Formula  Space group  Functional  Magnetisation μ0M [T]
SrNpTiO₆  P3̄1c  r2SCAN+U  0.088